Computed values

Task: estimate the hybrid DFT (HSE06) result for La on Hf's site next to Ti on Hf's site in HfSiO4 [I41/amd] (charge +1, spin 1, about C1 symmetry, nucleus: O with 1 Si at 1.65 Å and 1 Hf at 2.08 Å, 7.05 Å from the atom with the most spin).
Answer: isotropic hyperfine parameter a for ¹⁷O -28.9 MHz, axial component of the ¹⁷O hyperfine tensor, (A∥ − A_iso)/2 -44.3 MHz, ¹⁷O quadrupole coupling constant -8.93 MHz, η_Q 0.81, net unpaired spin inside the atomic Voronoi polyhedron 0.540 electrons and N_s↑ − N_s↓ in the atom's PAW sphere 0.011 electrons

Task: estimate the r²SCAN molecular dynamics result for one impact of a neutral 25 eV Ar atom on reconstructed clean m-HfO2(001) surface (normal incidence, aimed 0.1 Å from the highest Hf atom, on a line passing 1.72 Å from O at the top and 0.10 Å from Hf 0.9 Å below the top, slab at 0 K, at the moment of greatest force on the projectile) (remark: one trajectory, not a mean).
Answer: force F exerted on the projectile 72.6 eV/Å, projectile distance to the closest hafnium atom 1.57 Å, depth z of the projectile (z = 0 at the topmost host atom, z > 0 below) -0.60 Å and projectile kinetic energy 1.67 eV